First-principles data

1. orthorhombic AgF3 (Pnma), (001) surface plane, 8.4 Å thin film: r2SCAN meta-GGA DOS near EF (about ±0.2 eV) 0.278 states/eV per atom
2. tetragonal Hf5Fe4Al (P4/mmm), (110) surface plane, 8.8 Å thin film: r2SCAN meta-GGA DOS near EF (about ±0.2 eV) 0.666 states/eV per atom, spin polarization near the Fermi level -31.19 %, largest on-site spin moment 2.368 Bohr magnetons
3. Mg3VRh4 (P4/mmm), (110) surface, 10.8 Å film: DFT (PBEsol) DOS near EF (about ±0.2 eV) 0.697 states/eV per atom, largest on-site spin moment 0.000 Bohr magnetons
4. tetragonal YFe4Si2 (P42/mnm), (100) surface plane, 3.5 Å thin film: r2SCAN meta-GGA DOS near EF (about ±0.2 eV) 0.740 states/eV per atom, largest on-site spin moment 2.989 Bohr magnetons